Calculated properties

According to r2SCAN+U, the Ca₂O₉Ti₅ (101̄) surface [P1̄] (on: cation) has an adsorption energy ΔE_ads of H bound to a surface metal or metalloid ion of -0.71 eV.